{"compound": "ScRu₂P₂", "space_group": "I4/mmm, #139", "method": "DFT (r2SCAN)", "E_f [eV atom⁻¹]": -1.05}
{"compound": "YMn₂Ga₄", "space_group": "I4/mmm, #139", "method": "PET-OMat-S (machine-learned potential)", "E_f [eV atom⁻¹]": -0.33}
{"compound": "La₂PtAl₆Si₄", "space_group": "R3̄m, #166", "method": "PET-OMat-S (machine-learned potential)", "E_f [eV atom⁻¹]": -0.54}
{"compound": "FePtO₃", "space_group": "Cmmm, #65", "method": "DFT (PBEsol)", "E_f [eV atom⁻¹]": -0.80}